Computed values

| Crystal | System | Theory | Remark | Isotropic hyperfine constant a(²⁵Mg) [MHz] | ²⁵Mg axial hyperfine parameter b (A∥ = a + 2b) [MHz] |
|---|---|---|---|---|---|
| rocksalt magnesia | Li$_\text{Mg}$–Li$_\text{Mg}$ pair, charge 0, spin 1, about D2h symmetry, nucleus: Mg with 6 O at 2.07 to 2.12 Å, 2.12 Å from the atom with the most spin, mean of 4 alike | PBEsol on HSE06 geometries | HSE06, which gave the structure, may spread the hole too far; not a gapped ground state in this method; the isotropic part lacks core polarization | 1.13 | -0.05 |